According to RPA+ on r²SCAN's orbitals, diffusion of interstitial Zr in GaAs (charge state +1, unpaired electrons: 3) (remark: If the spin changes on the way, to 1 unpaired electrons, the barrier in r2SCAN could be as low as 1.26 eV) has a migration barrier (in all three dimensions) of 2.16 eV.
At the r²SCAN+U level, the (0001) surface of ilmenite-type NiMnO₃ (top layer Ni, then 3 O) shows a moment within spheres of topmost atoms (Ni) of 1.56 μB and a moment within spheres of topmost atoms (Mn) of 2.56 μB.
At the r²SCAN with HSE06 band edges level, Ba_{Rb} in Rb₂PbO₃ in Pnma (at the allowed chemical potentials that minimize its formation energy) (remark: further charges may be stable) shows a formation energy with Fermi level at valence band top (charge +1) of -1.61 eV.
According to r2SCAN, the (101) surface of Sc₅BSe₄ in I4/m (top layer a half-occupied layer of Sc, then Se) has an outer atoms move out from slab middle (Sc) of -0.51 Å.
At the r²SCAN+U level, La₂Fe₂O₇ in Fd-3m shows a site moments (Fe) of 3.66 μB.
At the r2SCAN level, the (Cᵢ–Ge_{C}) defect complex in diamond (C) shows a binding energy (positive if they attract) (Ge_C(0) + C_i(+1) → Ge_C–C_i(+1)) of 1.24 eV, a binding energy (positive if they attract) (Ge_C(0) + C_i(0) → Ge_C–C_i(0)) of 1.36 eV and a binding energy (positive if they attract) (Ge_C(0) + C_i(-1) → Ge_C–C_i(-1)) of 2.45 eV.
According to r²SCAN with HSE06 band edges, Znᵢ in Sr₂ZnO₃ in Pnma (remark: further charges may be stable) has an emission width at 300 K (hole capture at charge +1) of 0.62 eV.
At the r2SCAN level, the (001) surface of VMo₂S₄ in C2/m (top layer S, then V and, on the other side, top layer Mo, then S) shows a mean surface energy of 1.35 J/m² and a mean tensile surface stress averaged over directions of 0.1 N/m.
According to r2SCAN, the (001) surface of YbCuW2O8 in P2/c (ending in half a plane of YbCu over O) has an outer atoms move out from slab middle (Cu) of -1.03 Å and an outer atoms move out from slab middle (Yb) of -0.36 Å.
At the r²SCAN with HSE06 band edges level, O_{Sb} in MgTa₂Ir₃Sb₃ in Cc (4a (0.27, 0.42, 0.75), allowed μ_i giving the lowest defect ΔH_f) (remark: further charges may be stable) shows a formation energy with Fermi level at valence band top (charge 0) of 6.67 eV, a formation energy with Fermi level at valence band top (charge -1) of 6.86 eV, a formation energy with Fermi level at valence band top (charge -2) of 7.80 eV and a formation energy with Fermi level at valence band top (charge -3) of 8.28 eV.
At the r2SCAN level, the (111) surface of HfIr₃ in Pm-3m (top layer HfIr₃, then HfIr₃) shows an outer atoms move out from slab middle (Ir) of -0.08 Å and an outer atoms move out from slab middle (Hf) of -0.03 Å.
At the r2SCAN level, the (110) surface of AgPtGaO₄ in Imma (top layer a half-occupied layer of Ag, then 2 O) shows an outer atoms move out from slab middle (Ag) of -0.34 Å.